First-principles data

r2SCAN run on Lu3YAc4O12 in P-1 finished: D_calc = 9.18 g/cm³, decomposition energy ΔE_d (compound minus competing phases) = 1 meV/atom, cohesive energy (E_coh) = 7.03 eV/atom
r2SCAN+U run on InGaF6 in R-3 finished: D_calc = 4.77 g/cm³